Simulation summary

r2SCAN+rVV10, from the optical spectrum run on Si3C in P-4m2 finished: plasma frequency of the conduction electrons = 1.55 eV
r2SCAN, from the optical spectrum run on Mg3TaN3F in Pm-3m finished: plasma frequency of the conduction electrons = 4.88 eV
r2SCAN+rVV10, from the optical spectrum run on calcium hafnium nitride Ca2HfN2 in R-3m finished: plasma frequency of the conduction electrons = 3.61 eV
r2SCAN, from the optical spectrum run on Mg4NbRh5 in P4/m finished: plasma frequency of the conduction electrons = 4.25 eV
r2SCAN, from the optical spectrum run on Mg7TiNbO6N3 in P3m1 finished: plasma frequency of the conduction electrons = 2.44 eV
r2SCAN+rVV10, from the optical spectrum run on tantalum arsenide Ta2As in P4/nmm finished: plasma frequency of the conduction electrons = 4.55 eV
r2SCAN+rVV10, from the optical spectrum run on LiNiGa2 intermetallic in P4/mmm finished: plasma frequency of the conduction electrons = 6.30 eV
r2SCAN, from the optical spectrum run on Pd8SiS in P-4 finished: plasma frequency of the conduction electrons = 2.77 eV